First-principles data

crystal  system  method  remark  result
Mg_Ga near the a-SiO2/a-InGaZnO4 interface  2.7 Å into the amorphous InGaZnO4 from interface 1  HSE06  one site in one model; a metastable level; involves a charge at which the stack's own anions bond to each other; this method missed its lab check  (+1/0) charge transition level above the VBM of amorphous InGaZnO4 1.38 eV
Zn_Al near the a-Al2O3/a-InGaZnO4 interface  1.3 Å into the amorphous Al2O3 from interface 2, at a site bonded to 4 O  HISS  one site in one model; the same calculation in HSE06 missed its lab check  (0/-1) charge transition level above the VBM of amorphous InGaZnO4 1.52 eV